First-principles data

crystal & case & functional & remark & result \\
\hline
a-Si:H with C_H = 10 at.% (simulation cell: H₁₂Si₁₀₈) & one Xe atom, at one cell's lowest site, centred 2.82 Å from the nearest atom of the undisturbed glass, closest contact Xe to Si 3.05 Å, at rest & r²SCAN+rVV10 & a learned potential made the glass & guest harm. vib. freq. (highest, glass fixed) 130 cm-1; 2nd largest harmonic wavenumber of the guest species with the host immobilized 100 cm-1; 3rd highest harmonic frequency of the guest (host atoms fixed) 50 cm-1 \\
La₂Si₂O₇ in the amorphous state & one H2 molecule, at one cell's lowest site, centred 2.7 Å from the nearest atom of the undisturbed glass, closest contact H to O 2.48 Å, at rest & r²SCAN+rVV10 & a learned potential made the glass & guest harm. vib. freq. (highest, glass fixed) 4300 cm-1; 2nd largest harmonic wavenumber of the guest species with the host immobilized 470 cm-1; 3rd highest harmonic frequency of the guest (host atoms fixed) 420 cm-1; ω_harm of the guest (4th highest mode, fixed host) 340 cm-1; ω_harm of the guest (5th highest mode, fixed host) 250 cm-1; ω_harm of the guest (6th highest mode, fixed host) 170 cm-1 \\